DFT results

## Sn4TeSSe2 (P4/mmm), 1 + 1 superlattice
SevenNet-l3i5 (machine-learned potential) results
volume: 28 Å³/atom